Calculated properties

Formula, System, Functional, Remark, Shortest lattice parameter of the pseudocubic cell [angstrom], Median of the three pseudocubic lattice parameters [angstrom], Length of the longest pseudocubic cell edge [angstrom]
antipolar orthorhombic (Pbca) HfO2, "clamped to the polar phase's (111) plane at -3% biaxial strain, in its own lowest orientation", GGA-PBEsol, not checked against measurements, 4.943, 4.994, 5.160
tetragonal polymorph of ZrO2 (P42/nmc) with germanium replacing 9.38% of the host cations, "zero stress, one Zr29Ge3O64 special quasirandom structure (SQS)", r²SCAN, not checked against measurements, 5.067, 5.075, 5.248
"antipolar Pbca phase of HfO2 with 6.25% of the cations replaced by Gd, another 6.25% by Sc and 3.12% of the O atoms removed for charge compensation", "zero stress, one Hf28Gd2Sc2O62 special quasirandom structure (SQS)", LDA, not checked against measurements, 4.984, 5.051, 5.175
antipolar Pbca phase of HfO2 with 3.12% of anion sites occupied by N and 1.56% of O sites left vacant for charge compensation, "Hf32O61N2 supercell, cell shape and volume relaxed to zero stress", r2SCAN+rVV10, not checked against measurements, 4.997, 5.067, 5.217
polar orthorhombic (Pca21) ZrO2 with Ba on 3.12% of the cation sites and compensating vacancies on 1.56% of the O sites, "lattice-matched to the polar phase's (111) plane under +2% biaxial strain, own minimum-energy orientation, cation disorder from a single Zr31BaO63 SQS", r²SCAN, not checked against measurements, 5.117, 5.155, 5.356
tetragonal ZrO2 (P42/nmc), "+2% biaxial strain relative to the polar phase's (001) plane, lowest-energy orientation for this phase", LDA, "not checked against measurements; the tetragonal cell is distorted, and is tetragonal only on average", 5.093, 5.117, 5.318
monoclinic (P21/c) HfO2 with In on 6.25% of the cation sites and compensating vacancies on 1.56% of the O sites, "clamped to the polar phase's (111) plane at +2% biaxial strain, in its own lowest orientation, one quasi-random Hf30In2O63 cell", GGA-PBEsol, not checked against measurements, 4.940, 5.111, 5.301
tetragonal (P42/nmc) ZrO2 with N on 3.12% of the anion sites and F on 3.12% of the anion sites, "Zr32O60N2F2 supercell, cell shape and volume relaxed to zero stress", LDA, not checked against measurements, 5.041, 5.041, 5.119
tetragonal (P42/nmc) HfO2:Sc with Sc at a cation-site fraction of 6.25% and compensating V_O at an O-site fraction of 1.56%, "zero stress, one Hf30Sc2O63 special quasirandom structure (SQS)", r²SCAN, "not checked against measurements; the tetragonal cell is distorted, and is tetragonal only on average", 5.064, 5.093, 5.183
Mg-doped monoclinic Hf0.5Zr0.5O2 (P21/c) with Mg on 3.12% of cation sites and charge-compensating vacancies on 1.56% of O sites, "lattice-matched to the polar phase's (001) plane under +1% biaxial strain, own minimum-energy orientation, cation disorder from a single Zr16Hf15MgO63 SQS", GGA-PBEsol, not checked against measurements, 5.083, 5.239, 5.286
tetragonal (P42/nmc) ZrO2 with La on 3.12% of the cation sites and F on 1.56% of the anion sites, "stress-free, one quasi-random Zr31LaO63F cell", LDA, not checked against measurements, 5.052, 5.053, 5.130
tetragonal (P42/nmc) Hf0.5Zr0.5O2 with Y on 6.25% of the cation sites and Ta on 6.25% of the cation sites, "stress-free, one quasi-random Hf14Zr14Y2Ta2O64 cell", r²SCAN, not checked against measurements, 5.088, 5.093, 5.228
antipolar Pbca-Hf0.5Zr0.5O2 with 6.25% of the host cations replaced by scandium and 1.56% of the oxygen sites left vacant to compensate, "lattice-matched to the polar phase's (001) plane under -2% biaxial strain, own minimum-energy orientation, cation disorder from a single Hf15Zr15Sc2O63 SQS", GGA-PBEsol, not checked against measurements, 4.933, 5.128, 5.237
tetragonal P42/nmc phase of Hf0.25Zr0.75O2 with 1.56% of the O sublattice left vacant without charge compensation, "zero stress, one Zr24Hf8O63 special quasirandom structure (SQS)", r2SCAN+rVV10, not checked against measurements, 5.071, 5.071, 5.190
tetragonal (P42/nmc) Hf0.5Zr0.5O2:Al with Al at a cation-site fraction of 12.5% and compensating V_O at an O-site fraction of 3.12%, "lattice-matched to the polar phase's (111) plane under 0% biaxial strain, own minimum-energy orientation, cation disorder from a single Hf14Zr14Al4O62 SQS", r2SCAN+rVV10, "not checked against measurements; the tetragonal cell is distorted, and is tetragonal only on average", 5.024, 5.061, 5.167
t-phase (P42/nmc) Hf0.5Zr0.5O2 with Al and Ge dopants on 6.25% and 3.12% of the cation sites and compensating vacancies on 1.56% of the O sublattice, "zero stress, one Zr15Hf14Al2GeO63 special quasirandom structure (SQS)", r2SCAN+rVV10, "not checked against measurements; the tetragonal cell is distorted, and is tetragonal only on average", 5.047, 5.058, 5.192
"(In,Nb)-codoped HfO2 in the non-polar Pbcn phase, with In on 12.5% and Nb on 12.5% of cation sites", "zero stress, one Hf24In4Nb4O64 special quasirandom structure (SQS)", r2SCAN+rVV10, not checked against measurements, 4.886, 5.197, 5.725
polar orthorhombic (Pca21) ZrO2 with Y on 6.25% of the cation sites and compensating vacancies on 1.56% of the O sites, "lattice-matched to the polar phase's (001) plane under +1% biaxial strain, own minimum-energy orientation, cation disorder from a single Zr30Y2O63 SQS", GGA-PBEsol, not checked against measurements, 5.040, 5.116, 5.318
tetragonal (P42/nmc) HfO2 with Sc on 6.25% of the cation sites and compensating vacancies on 1.56% of the O sites, "clamped to the polar phase's (111) plane at -1% biaxial strain, in its own lowest orientation, one quasi-random Hf30Sc2O63 cell", GGA-PBEsol, "not checked against measurements; the tetragonal cell is distorted, and is tetragonal only on average", 5.073, 5.075, 5.136
tetragonal (P42/nmc) HfO2:La with La at a cation-site fraction of 6.25% and compensating V_O at an O-site fraction of 1.56%, "lattice-matched to the polar phase's (001) plane under -1% biaxial strain, own minimum-energy orientation, cation disorder from a single Hf30La2O63 SQS", r2SCAN+rVV10, "not checked against measurements; the tetragonal cell is distorted, and is tetragonal only on average", 4.993, 5.150, 5.211
dual cation-doped m-Hf0.5Zr0.5O2 (P21/c) with Al on 6.25% and Si on 3.12% of cation sites and charge-compensating vacancies on 1.56% of O sites, "zero stress, one Zr15Hf14Al2SiO63 special quasirandom structure (SQS)", r2SCAN+rVV10, not checked against measurements, 5.109, 5.123, 5.320
"ZrO2:In,Nb (6.25 and 6.25 cat%, respectively) in the monoclinic P21/c phase", "zero stress, one Zr28In2Nb2O64 special quasirandom structure (SQS)", r2SCAN+rVV10, not checked against measurements, 5.118, 5.225, 5.282
"monoclinic HfO2, space group P21/c, with Ce substituted on 6.25% of the cation sublattice", "zero stress, one Hf30Ce2O64 special quasirandom structure (SQS)", LDA, -, 5.079, 5.163, 5.238
tetragonal (P42/nmc) ZrO2:Ga with Ga at a cation-site fraction of 6.25% and compensating V_O at an O-site fraction of 1.56%, "lattice-matched to the polar phase's (111) plane under 0% biaxial strain, own minimum-energy orientation, cation disorder from a single Zr30Ga2O63 SQS", r2SCAN+rVV10, not checked against measurements, 5.070, 5.078, 5.206
"Hf0.5Zr0.5O2:Al,Ta (3.12 and 3.12 cat%, respectively) in the monoclinic P21/c phase", "zero stress, one Hf15Zr15AlTaO64 special quasirandom structure (SQS)", LDA, not checked against measurements, 5.051, 5.137, 5.224
Er-doped monoclinic Hf0.5Zr0.5O2 (P21/c) with Er on 18.8% of cation sites and charge-compensating vacancies on 4.69% of O sites, "zero stress, one Hf13Zr13Er6O61 special quasirandom structure (SQS)", r2SCAN+rVV10, not checked against measurements, 5.180, 5.214, 5.322
Ca-doped monoclinic Hf0.5Zr0.5O2 (P21/c) with Ca on 3.12% of cation sites and charge-compensating vacancies on 1.56% of O sites, "lattice-matched to the polar phase's (001) plane under -3% biaxial strain, own minimum-energy orientation, cation disorder from a single Zr16Hf15CaO63 SQS", r²SCAN, not checked against measurements, 4.904, 5.111, 5.441
monoclinic (P21/c) Hf0.5Zr0.5O2 with Ga on 6.25% of the cation sites and compensating vacancies on 1.56% of the O sites, "clamped to the polar phase's (001) plane at -1% biaxial strain, in its own lowest orientation, one quasi-random Hf15Zr15Ga2O63 cell", r²SCAN, not checked against measurements, 4.988, 5.211, 5.329
antipolar orthorhombic (Pbca) ZrO2 with Si on 6.25% of the cation sites, "clamped to the polar phase's (111) plane at 0% biaxial strain, in its own lowest orientation, one quasi-random Zr30Si2O64 cell", GGA-PBEsol, not checked against measurements, 5.025, 5.059, 5.229
"orthorhombic antipolar ZrO2 (space group No. 61, Pbca) containing titanium on 6.25% of its cation sites", "lattice-matched to the polar phase's (111) plane under +1% biaxial strain, own minimum-energy orientation, cation disorder from a single Zr30Ti2O64 SQS", r²SCAN, not checked against measurements, 5.055, 5.105, 5.287
"HfO2:In,Ta (3.12 and 3.12 cat%, respectively) in the monoclinic P21/c phase", "zero stress, one Hf30InTaO64 special quasirandom structure (SQS)", r²SCAN, not checked against measurements, 5.112, 5.179, 5.295
tetragonal Hf0.5Zr0.5O2 (P42/nmc), "lattice-matched to the polar phase's (101) plane under -3% biaxial strain, own minimum-energy orientation, cation disorder from a single Hf16Zr16O64 SQS", r2SCAN+rVV10, not checked against measurements, 4.889, 5.104, 5.221